crystal	case	functional	remark	Ga 2p binding energy relative to the average for gallium in the defect-free film [eV]
amorphous InGaZnO₄ with a low mass density of 4.75 g cm⁻³	Ga atom (neighbours O at 1.73, 1.79 and 1.81 Å; nearest metal Ga at 2.96 Å; 2.45 Å from the defect) at an O vacancy (charge +2; the missing O was bonded to 1 In and 1 Ga; nearest metals In at 2.4 Å, Ga at 2.5 Å, In at 3.0 Å, Ga at 3.3 Å and Zn at 3.3 Å)	r2SCAN ΔSCF	not checked against measurements; a learned potential made the glass; includes a lasting rearrangement of the glass; without the cell's charged background, about 0.2 eV higher per unit of positive charge	1.05